Calculated properties

| Crystal | Symmetry | experiment | Theory | Result |
|---|---|---|---|---|
| RuSiO5 | C2/c | - | r2SCAN+rVV10 | density 4.06 g/cm³; cohesive energy 5.29 eV/atom; states at Fermi level 0.355 per eV per atom |
| GaSb3O6 | P2_1/c, #14 | - | r2SCAN+rVV10 | density 6.05 g/cm³; energy above competing phases 9 meV/atom; cohesive energy 4.47 eV/atom |
| Ca2PdZrO6 | P2_1, #4 | - | DFT-r2SCAN | density 5.11 g/cm³; energy above competing phases 22 meV/atom; cohesive energy 5.72 eV/atom |
| PdGeS3 | Pmma, #51 | PdGeS3 (monoclinic): density = 4.298 g/cm³ (X-ray density) | rev-vdW-DF2 | density 4.27 g/cm³; energy above competing phases 6 meV/atom |
| MgTi2Au | P4/mmm, #123 | - | DFT-r2SCAN | density 7.46 g/cm³; energy above competing phases 113 meV/atom; cohesive energy 3.91 eV/atom; states at Fermi level 0.71 per eV per atom |
| GaNbO3 | Pc, #7 | - | DFT-r2SCAN | density 5.32 g/cm³; energy above competing phases 20 meV/atom; cohesive energy 5.92 eV/atom |
| LuGa3O6 | Aea2, #41 | - | DFT-r2SCAN | density 7.87 g/cm³; energy above competing phases 71 meV/atom; cohesive energy 5.47 eV/atom |
| Bi2Mn3O9 | I23, #197 | - | r2SCAN+U | density 7.02 g/cm³; energy above competing phases 123 meV/atom |
| Ru5B2 | P6_3/mmc, #194 | - | DFT-r2SCAN | density 10.76 g/cm³; energy above competing phases 102 meV/atom; cohesive energy 6.37 eV/atom; states at Fermi level 0.57 per eV per atom |
| BaCo4Pt2 | C2/m, #12 | - | DFT-r2SCAN | density 10.31 g/cm³; energy above competing phases 96 meV/atom; cohesive energy 4.89 eV/atom; states at Fermi level 0.51 per eV per atom |
| TaSi | Pnma | - | DFT-r2SCAN | density 11.25 g/cm³; energy above competing phases 62 meV/atom; cohesive energy 6.83 eV/atom; states at Fermi level 0.21 per eV per atom |
| Sr3ScTiO6 | R-3c, #167 | - | DFT-r2SCAN | density 4.95 g/cm³; cohesive energy 6.11 eV/atom |